DFT results

formula & case & method & newly formed Ge–Si bond distance in the final state [Å] & newly formed Ge–H bond distance in the final state [Å] \\
\hline
hydrogen-terminated Si(001)-2×1 surface & reaction GeH3SiH3(g) + H* → GeH3* + SiH4(g) (exchange with a surface group; the molecule's Ge atom gives one of its own H atoms to the leaving group, and takes the surface's) at a surface Si atom, slab area 2.36 nm² per cell & r²SCAN+rVV10 & 2.37 & 1.53 \\